First-principles data

PET-MAD-S 1.6 (machine-learned potential) gives 21R-SiC in R3m a formation enthalpy of -0.3 eV per atom. Experimentally, SiC (phase not stated) has a formation enthalpy of -15 kcal/mol (298 K). SevenNet-0 (machine-learned potential) gives Sr2SnNbO6 in P4/mmm a formation enthalpy of -2.5 eV per atom. DFT (LDA) gives ordered Si0.5Sn0.5 in P-6m2, No. 187 a bulk modulus B of 66 GPa. DFT-PBE gives TiNiAs in Pnma, No. 62 a calculated Eg sampled on the k-grid (possibly larger than the full-zone gap, set to 0 when less than 0.1 eV) of 0.00 eV.